First-principles data

We ran r²SCAN on r²SCAN+rVV10 geometries on a C atom (bonded to 3 H and C) of intact adsorbed HexSH on clean Mo(110) (coverage 0.89 per nm²) (remark: at best metastable, as a reacted form is lower) and found that its ground-state QTAIM charge of C is 0.01 e.

We ran r²SCAN on r²SCAN+rVV10 geometries on a C atom (in C6H14NSi; bonded to 3 H and C; one of 4 alike) of reacted SiH3(NiPr2) (split into C6H14NSi (on Rh) and 3 × H (on Rh)) on bare Rh(111) (coverage 1.01 per nm²) (remark: other products may be lower) and found that its ground-state QTAIM charge of C is 0.09 e and its spread of the C 1s initial-state shifts across like atoms (highest minus lowest) is 0.10 eV.

When a C atom (bonded to 2 N and C) of gaseous N,N'-di-tert-butylacetamidine (HtBu-amd) (isolated molecule) is calculated with r²SCAN on r²SCAN+rVV10 geometries, the ground-state QTAIM charge of C is 1.25 e and the atoms-in-molecules (AIM) charge on C with the core vacancy present and its charge counted is -0.16 e.

We ran r²SCAN on r²SCAN+rVV10 geometries on a C atom (in C8H10O2Ru; bonded to 2 H, C and Ru; one of 2 alike) of reacted tricarbonyl(2,3-dimethylbutadiene)ruthenium (split into C8H10O2Ru (on Al and Ru) and CO (on Ru)) on bare RuAl(110) (coverage 1.00 per nm²) (remark: other products may be lower) and found that its ground-state QTAIM charge of C is -0.10 e and its spread of the C 1s initial-state shifts across like atoms (highest minus lowest) is 0.24 eV.

We ran r²SCAN on r²SCAN+rVV10 geometries on a C atom (bonded to 3 H and C) of intact adsorbed acetic acid on hydroxylated (-111) surface of monoclinic HfO2 with 2.3 terminal and 2.3 bridging OH groups per nm² (coverage 0.76 per nm²) (remark: at best metastable, as a reacted form is lower) and found that its ground-state QTAIM charge of C is 0.01 e, its atoms-in-molecules (AIM) charge on C with the core vacancy present and its charge counted is -1.08 e and its Bader electrons gained by the adsorbate upon core-hole creation (overestimates the charge transfer) is 0.12.

When a C atom (in C2H5Al; bonded to 3 H and C) of reacted AlEt3 (split into C2H5Al (on O) and 2 × C2H5 (on Al)) on bare α-Al2O3 (0001) substrate (coverage 0.73 per nm²) is calculated with r²SCAN on r²SCAN+rVV10 geometries (remark: other products may be lower), the ground-state QTAIM charge of C is 0.01 e, the atoms-in-molecules (AIM) charge on C with the core vacancy present and its charge counted is -1.09 e and the Bader electrons gained by the adsorbate upon core-hole creation (overestimates the charge transfer) is 0.09.

When a C atom (bonded to 2 C and O, and to Ta of the surface) of intact adsorbed hexafluoroacetylacetone (enol) on bare, distorted (100) surface of cubic TaN (coverage 0.65 per nm²) is calculated with r²SCAN on r²SCAN+rVV10 geometries (remark: the thin slab distorts; the surface is metastable, as it has a lower form), the ground-state QTAIM charge of C is 0.20 e, the atoms-in-molecules (AIM) charge on C with the core vacancy present and its charge counted is -0.61 e and the Bader electrons gained by the adsorbate upon core-hole creation (overestimates the charge transfer) is 0.63.

We ran r²SCAN on r²SCAN+rVV10 geometries on a C atom (bonded to 3 H and Si; one of 2 alike) of intact adsorbed SiMe2Cl2 on Ru(0001)-p(2×2)-O (θ = 1/4, hcp sites) (coverage 0.99 per nm²) (remark: at best metastable, as a reacted form is lower) and found that its ground-state QTAIM charge of C is -0.73 e, its atoms-in-molecules (AIM) charge on C with the core vacancy present and its charge counted is -1.44 e and its Bader electrons gained by the adsorbate upon core-hole creation (overestimates the charge transfer) is 0.27.

When a C atom (in C8H8O2Ru; bonded to O and Ru; one of 2 alike) of the adsorbed product of the step Ru(chd)(CO)3 → Ru(chd)(CO)2* + CO (chd = 1,3-cyclohexadiene) on hydroxylated α-cristobalite SiO2(101) (single silanols, 4.9 OH/nm²) (coverage 0.61 per nm²) is calculated with r²SCAN on r²SCAN+rVV10 geometries (remark: the product may have lower forms), the ground-state QTAIM charge of C is 0.93 e, the atoms-in-molecules (AIM) charge on C with the core vacancy present and its charge counted is 0.36 e, the Bader electrons gained by the adsorbate upon core-hole creation (overestimates the charge transfer) is 0.09 and the spread of the C 1s initial-state shifts across like atoms (highest minus lowest) is 0.12 eV.

We ran r²SCAN on r²SCAN+rVV10 geometries on a C atom (bonded to H, O and 2 C) of intact adsorbed iPrOH on clean (100) surface of TiN (coverage 0.86 per nm²) (remark: the hole is probably overscreened in this small cell) and found that its atoms-in-molecules (AIM) charge on C with the core vacancy present and its charge counted is -0.62 e and its Bader electrons gained by the adsorbate upon core-hole creation (overestimates the charge transfer) is 0.50.

We ran r²SCAN on r²SCAN+rVV10 geometries on a C atom (bonded to 3 H and Si; one of 3 alike) of intact adsorbed SiMe3Cl on pristine β-Si3N4(0001) (coverage 0.67 per nm²) (remark: the surface is metastable, as it has a lower form; at best metastable, as a reacted form is lower) and found that its ground-state QTAIM charge of C is -0.73 e, its atoms-in-molecules (AIM) charge on C with the core vacancy present and its charge counted is -1.38 e, its Bader electrons gained by the adsorbate upon core-hole creation (overestimates the charge transfer) is 0.12 and its spread of the C 1s initial-state shifts across like atoms (highest minus lowest) is 0.15 eV.

We ran r2SCAN on carbon in an interstitial position in titanium monosilicide [Pnma, #62] (most stable site, C next to 2 Si and 4 Ti) and found that its Bader charge on C is -2.27 e and its Bader atomic volume of carbon is 12.7 Å³.

We ran r²SCAN on r²SCAN+rVV10 geometries on a C atom (bonded to 3 H and C; one of 3 alike) of intact adsorbed tBuCOOH on clean Cu(111) (coverage 1.14 per nm²) (remark: the hole is probably overscreened in this small cell) and found that its atoms-in-molecules (AIM) charge on C with the core vacancy present and its charge counted is -1.10 e and its Bader electrons gained by the adsorbate upon core-hole creation (overestimates the charge transfer) is 0.35.

We ran r²SCAN on r²SCAN+rVV10 geometries on a C atom (in CH3O3S; bonded to 3 H and S) of the adsorbed product of the step OH* + MeSO3H → O3SMe* + H2O on (0001)-oriented hexagonal La2O3 with a hydroxylated surface carrying 10.0 OH sites per nm² (coverage 0.83 per nm²) (remark: one of several forms of this termination; the surface is metastable, as it has a lower form; the product may have lower forms; a little less sure, as it converged slowly) and found that its atoms-in-molecules (AIM) charge on C with the core vacancy present and its charge counted is -1.20 e and its Bader electrons gained by the adsorbate upon core-hole creation (overestimates the charge transfer) is 0.09.

When a C atom (in CH3Cl2Si; bonded to 3 H and Si) of reacted SiMeCl3 (split into CH3Cl2Si (on Ir and O) and Cl (on Ir)) on Ir(111) surface with a 1/4 ML (2×2) oxygen overlayer in fcc hollow sites (coverage 0.98 per nm²) is calculated with r²SCAN on r²SCAN+rVV10 geometries (remark: other products may be lower), the ground-state QTAIM charge of C is -0.80 e, the atoms-in-molecules (AIM) charge on C with the core vacancy present and its charge counted is -1.42 e and the Bader electrons gained by the adsorbate upon core-hole creation (overestimates the charge transfer) is 0.37.

We ran r²SCAN on r²SCAN+rVV10 geometries on a C atom (in C3H9AlNO; bonded to 3 H and C; one of 2 alike) of the adsorbed product of the step N-AlMe(OiPr)* + NH3 → N-Al(NH2)(OiPr)* + CH4 (earlier: AlMe2(OiPr) monomer binds at N-H and loses Me as CH4) on AlN(10-10) with 1 ML of NH2 on Al and 1 ML of H on N (1 ML = one per top-layer atom of that element) (coverage 1.08 per nm²) (remark: the product may have lower forms) and found that its ground-state QTAIM charge of C is 0.00 e, its atoms-in-molecules (AIM) charge on C with the core vacancy present and its charge counted is -1.10 e, its Bader electrons gained by the adsorbate upon core-hole creation (overestimates the charge transfer) is 0.09 and its spread of the C 1s initial-state shifts across like atoms (highest minus lowest) is 0.06 eV.